Simulation summary

We ran PBEsol ΔSCF on HSE06 geometries on an N atom (bonded to 4 Ga at 1.89 to 2.05 Å; 4.7 Å from the defect's centre; 1.2 Å into the GaN from the interface at the N face (000-1) of GaN) at an N vacancy (charge +3; 5.9 Å into the GaN from the interface at the N face (000-1) of GaN) in a stack of SiO2/GaN structure with polar interfaces (remark: atoms' shifts narrowly missed their lab check; one small model of the interface) and found that its screening part of the defect-induced N 1s core-level shift (same atom, with vs. without the defect) is -0.02 eV.

When a surface N atom (bonded to 2 H, and to Si of the adsorbate; donating an H bond to N; 3.0 Å above the adsorbate-free surface's top heavy atom) beside reacted SiCl4 (split into Cl3H2NSi (with NH2 from the slab, with no bond to the surface) and Cl (on Al)) on AlN(0001) with three NH2 and one NH3 per four outermost Al atoms, one on each (coverage 1.00 per nm²) is calculated with r2SCAN ΔSCF on r2SCAN+rVV10 geometries (remark: its lab check passed, but had no case like this; the slab has an unscreened polarization field; other products may be lower), the final-state contribution to the N 1s core-level shift relative to the substrate peak is 1.37 eV.

We ran PBEsol ΔSCF on HSE06 geometries on an N atom (bonded to 3 Si at 1.71 to 1.78 Å; 3.4 Å from the defect's centre; 3.7 Å into the amorphous Si3N4 from the interface) at an N vacancy (charge -3; 5.8 Å into the amorphous Si3N4 from the interface) in a stack of SiO2 on Si3N4 (remark: atoms' shifts narrowly missed their lab check; one small model of the interface; atoms move off their sites) and found that its screening part of the defect-induced N 1s core-level shift (same atom, with vs. without the defect) is 0.00 eV.

When an N atom (bonded to 3 Ga at 1.86 to 1.87 Å; 5.6 Å from the defect's centre; 0.8 Å into the Al0.25Ga0.75N from the interface at the N face (000-1) of Al0.25Ga0.75N) at an N vacancy (charge -1; 1.4 Å into the amorphous Si3N4 from the interface at the N face (000-1) of Al0.25Ga0.75N) in a stack of Si3N4/Al0.25Ga0.75N structure with polar interfaces is calculated with PBEsol ΔSCF on HSE06 geometries (remark: atoms' shifts narrowly missed their lab check; one small model of the interface), the screening part of the defect-induced N 1s core-level shift (same atom, with vs. without the defect) is 0.03 eV.